- β-Si3N4 [P63/m], Fe interstitial (Fe_i), zero charge, 2 unpaired e⁻, directional avg.: HSE06 (partly with r²SCAN force constants) + T-matrix and Boltzmann transport (remark: the same calculation in r2SCAN missed its lab check; leaves out scattering by the defect's spin or reorientation; may not be converged in the phonon mesh; this method makes the pure crystal's conductivity far too high) κ_lat(300 K) at a defect concentration of 1×10¹⁷ cm⁻³ 204 W m⁻¹ K⁻¹, κ_lat(300 K) at a defect concentration of 1×10¹⁸ cm⁻³ 199 W m⁻¹ K⁻¹, kL (300 K, defect conc. 1e19 cm⁻³) 180 W m⁻¹ K⁻¹, lattice heat conductivity for 1 × 10²⁰ defects per cubic centimetre at 300 K 121 W m⁻¹ K⁻¹, κ_lat(300 K) at a defect concentration of 1×10²¹ cm⁻³ 43.1 W m⁻¹ K⁻¹
- the reaction WCl6* → WCl5* + Cl* on Si-terminated tetragonal WSi2(112) precovered with 4.8 I per nm², 1.24 nm² cell: rev-vdW-DF2 (remark: this method missed its lab check on clean surfaces' barriers; the layer rearranges into a higher form than its reference, and a lower one may exist; the saddle has no imaginary mode on a rigid slab) forward activation barrier from the adsorbed reactant 0.29 eV
- C-doped BaZrO3 perovskite (1 C replacing Zr per 8 f.u.), unstressed R3m structure: r²SCAN+rVV10 (remark: not checked against measurements; its symmetry isn't settled) average Ba bond length 2.951 angstrom, minimum bond length around Ba 2.763 angstrom, Ba-site ECoN 11.5, maximum Ba displacement from the ideal position 0.36 angstrom, average Zr bond length 2.077 angstrom, minimum bond length around Zr 1.894 angstrom
- hydroxylated m-ZrO2(-111) slab with 4.5 bridge-bonded OH per nm² of surface, surface O atom (bonded to H and Zr, and to Ti of the adsorbate; 0.9 Å above the adsorbate-free surface's top heavy atom) beside intact adsorbed TiCl4, at a coverage of 0.75/nm²: PBEsol ΔSCF on r²SCAN+rVV10 geometries (remark: its lab check passed, but had no case like this; a bond of the surface opens) O 1s BE (vs. E_vac of the adsorbate-free surface, one-point calibration to experiment) 536.46 eV, O 1s binding energy shift relative to the substrate peak 1.64 eV
- alpha-quartz SiO2 [P3221], Al on Si's site next to Sn on Si's site, net spin 1 μB at charge 0 and 0 μB at charge -1: DD-r²SCAN (remark: the pair isn't bound at some charges) offset ΔQ of the potential energy curve minima for charge states 0 and -1 2.97 amu^½ Å, largest atom displacement on changing charge state, 0/-1 0.20 angstrom
- wurtzite GaN [P63mc], F on N's site next to Fe on Ga's site, charge +2, spin 5/2, about Cs symmetry, nucleus: N with 1 Fe at 1.92 Å and 3 Ga at 1.95 to 1.97 Å, 1.92 Å from the atom with the most spin: HSE06 ¹⁴N HFC principal value Aii (lowest in magnitude) 3.63 MHz, intermediate-magnitude principal value of the ¹⁴N hyperfine tensor 3.71 MHz, principal ¹⁴N hyperfine coupling constant of largest magnitude 6.48 MHz, core spin-polarisation contribution to the ¹⁴N Fermi contact term -1.83 MHz
- 3C-SiC, Mn on the Si site (MnSi), 3C polytype, charge 0, spin 3/2, about Cs symmetry, nucleus: Si with 4 C at 1.88 to 1.89 Å, 3.09 Å from the atom with the most spin, mean of 2 alike, the lower in isotropic coupling's size of 2 such: PBEsol on HSE06 geometries (remark: the isotropic part lacks core polarization) isotropic ²⁹Si hyperfine parameter A_iso -9.39 MHz, anisotropic part b of the silicon-29 hyperfine interaction (where A∥ = a + 2b) -0.76 MHz
- cubic Y2O3 [Ia-3], Zr–Zr complex (ZrY–ZrY), charge 0, on the Y site with 6 O at 2.25 to 2.33 Å, atom: Zr with 6 O at 2.11 to 2.43 Å, part of the defect: PBEsol ΔSCF on r²SCAN geometries (remark: such values missed their lab check, which had only other elements) Zr 3d core-level shift with respect to Zr_Y in the +1 charge state -1.21 eV
- aqueous conversion of [Ba(HO2)(H2O)8]⁺ (capped square antiprismatic, singlet, ligand bound by 1 OH, protonated at coordinated O) to [Ba(H2O2)(OH)(H2O)7]⁺ (capped square antiprismatic, singlet, ligand bound by 1 OH, protonated at O and coordinated O), balanced by liquid water; ligand, in any protonation state: peroxide: LC-ωPBE-D3(BJ)/SMD//B3LYP-D4 with no outer waters (remark: not checked against measurements) standard-state Gibbs free energy change (25 °C) 0.0 kJ/mol
- a-GaZnO (Ga:Zn = 1:5), Zn atom (bonded to 4 O; 3.13 Å from the defect) at an O vacancy (charge +2; the missing O was bonded to 1 Ga and 2 Zn; nearest metals Zn at 1.8 Å, Zn at 1.8 Å, Ga at 2.9 Å, Zn at 3.1 Å and Zn at 3.5 Å): LAK on r²SCAN geometries (remark: such values missed their lab check; a learned potential made the glass) ⁶⁷Zn NQCC (C_Q) -19.1 MHz
- aminated monoclinic HfO2(001), with 3.8 bridging NH2 and 3.8 bridging OH per nm², then modified (added HCl: 1.9 per nm²), recoil ejection of HfCl from the surface, HfCl incl. shared ligands, outward surface-normal kick, 6 Hf-O, 1 Cl-Hf surface bonds, Hf 3.18 Å below the top atom, 1.06 nm² cell, 0 K: HSE06 on r²SCAN geometries (remark: not checked against measurements) rigid separation energy of neutral HfCl from the surface (no atoms relaxed) 22.25 eV
- zinc blende SiGe, B–Sb complex (BGe–SbSi), chemically ordered alloy, defect charge 0, point group C_3v: HSE06 at r²SCAN's lattice average B–Si bond length (3 bonds of the defect B, 64-site supercell, single k-point) 2.079 angstrom